Q: What does r²SCAN give for Sr<sub>3</sub>Ag<sub>2</sub>Ga<sub>9</sub> (Immm)?
A: The ratio of absorption cross-section to particle volume for a small sphere suspended in water at wavelengths of 400 to 700 nm is 12 μm²/μm³ and the ratio of absorption cross-section to particle volume for a small sphere suspended in water at wavelengths of 700 to 1350 nm is 4.4 μm²/μm³.

Task: estimate the r²SCAN result for La<sub>2</sub>PdSi (P2<sub>1</sub>/m).
Answer: ratio of absorption cross-section to particle volume for a small sphere suspended in water at wavelengths of 400 to 700 nm 18 μm²/μm³ and ratio of absorption cross-section to particle volume for a small sphere suspended in water at wavelengths of 700 to 1350 nm 6.3 μm²/μm³

Q: What does r²SCAN give for Hf<sub>3</sub>RhPd<sub>2</sub>Al<sub>3</sub> (P-62m)?
A: The ratio of absorption cross-section to particle volume for a small sphere suspended in water at wavelengths of 400 to 700 nm is 17 μm²/μm³ and the ratio of absorption cross-section to particle volume for a small sphere suspended in water at wavelengths of 700 to 1350 nm is 6.0 μm²/μm³.

Q: What does r²SCAN give for BaAg<sub>4</sub>Sn (F-43m)?
A: The ratio of absorption cross-section to particle volume for a small sphere suspended in water at wavelengths of 400 to 700 nm is 15 μm²/μm³ and the ratio of absorption cross-section to particle volume for a small sphere suspended in water at wavelengths of 700 to 1350 nm is 3.1 μm²/μm³.

Q: What does r²SCAN give for Sc3AgZn8 (R3m)?
A: The ratio of absorption cross-section to particle volume for a small sphere suspended in water at wavelengths of 400 to 700 nm is 20 μm²/μm³ and the ratio of absorption cross-section to particle volume for a small sphere suspended in water at wavelengths of 700 to 1350 nm is 4.3 μm²/μm³.

Q: What does r²SCAN give for La2ON (P-3m1)?
A: The ratio of absorption cross-section to particle volume for a small sphere suspended in water at wavelengths of 400 to 700 nm is 7.9 μm²/μm³ and the ratio of absorption cross-section to particle volume for a small sphere suspended in water at wavelengths of 700 to 1350 nm is 13 μm²/μm³.

Q: What does r²SCAN give for Mn3Sn2Se2 (R-3m)?
A: The ratio of absorption cross-section to particle volume for a small sphere suspended in water at wavelengths of 400 to 700 nm is 17 μm²/μm³ and the ratio of absorption cross-section to particle volume for a small sphere suspended in water at wavelengths of 700 to 1350 nm is 6.9 μm²/μm³.

Q: What does r²SCAN give for BaCoSi2 (R-3m)?
A: The ratio of absorption cross-section to particle volume for a small sphere suspended in water at wavelengths of 400 to 700 nm is 21 μm²/μm³ and the ratio of absorption cross-section to particle volume for a small sphere suspended in water at wavelengths of 700 to 1350 nm is 8.6 μm²/μm³.

Q: What does r²SCAN give for Pd6AuBi3 (C2/m)?
A: The ratio of absorption cross-section to particle volume for a small sphere suspended in water at wavelengths of 400 to 700 nm is 16 μm²/μm³ and the ratio of absorption cross-section to particle volume for a small sphere suspended in water at wavelengths of 700 to 1350 nm is 4.7 μm²/μm³.

Task: estimate the r²SCAN result for Ir<sub>2</sub>InSi (P2/m).
Answer: ratio of absorption cross-section to particle volume for a small sphere suspended in water at wavelengths of 400 to 700 nm 13 μm²/μm³ and ratio of absorption cross-section to particle volume for a small sphere suspended in water at wavelengths of 700 to 1350 nm 8.1 μm²/μm³

Q: What does r²SCAN give for ordered Ta<sub>0.5</sub>Nb<sub>1.5</sub>Se (C2/m)?
A: The ratio of absorption cross-section to particle volume for a small sphere suspended in water at wavelengths of 400 to 700 nm is 14 μm²/μm³ and the ratio of absorption cross-section to particle volume for a small sphere suspended in water at wavelengths of 700 to 1350 nm is 4.9 μm²/μm³.

Q: What does r²SCAN+rVV10 give for LaSb<sub>2</sub>P (Pm)?
A: The ratio of absorption cross-section to particle volume for a small sphere suspended in water at wavelengths of 400 to 700 nm is 14 μm²/μm³ and the ratio of absorption cross-section to particle volume for a small sphere suspended in water at wavelengths of 700 to 1350 nm is 3.0 μm²/μm³.

Q: What does r²SCAN give for MgIr<sub>2</sub>Si (P4/mmm)?
A: The ratio of absorption cross-section to particle volume for a small sphere suspended in water at wavelengths of 400 to 700 nm is 17 μm²/μm³ and the ratio of absorption cross-section to particle volume for a small sphere suspended in water at wavelengths of 700 to 1350 nm is 8.4 μm²/μm³.

Q: What does r²SCAN give for B11 ZrAg (P4/nmm)?
A: The ratio of absorption cross-section to particle volume for a small sphere suspended in water at wavelengths of 400 to 700 nm is 12 μm²/μm³ and the ratio of absorption cross-section to particle volume for a small sphere suspended in water at wavelengths of 700 to 1350 nm is 4.1 μm²/μm³.

Task: estimate the r²SCAN result for Nb<sub>3</sub>AuGa<sub>2</sub> (Cmmm).
Answer: ratio of absorption cross-section to particle volume for a small sphere suspended in water at wavelengths of 400 to 700 nm 12 μm²/μm³ and ratio of absorption cross-section to particle volume for a small sphere suspended in water at wavelengths of 700 to 1350 nm 5.5 μm²/μm³

Task: estimate the r²SCAN result for ZrCu<sub>4</sub> (I4/m).
Answer: ratio of absorption cross-section to particle volume for a small sphere suspended in water at wavelengths of 400 to 700 nm 16 μm²/μm³ and ratio of absorption cross-section to particle volume for a small sphere suspended in water at wavelengths of 700 to 1350 nm 4.9 μm²/μm³